{"compound": "rhombohedral Pb6SnS7", "space_group": "R-3", "method": "PET-OMAD-S (machine-learned potential)", "Hill shear modulus [GPa]": 25.42, "VRH Young's modulus [GPa]": 65.81, "C11 [GPa]": 86.71, "C12 [GPa]": 28.20, "C13 [GPa]": 45.05, "C33 [GPa]": 69.96}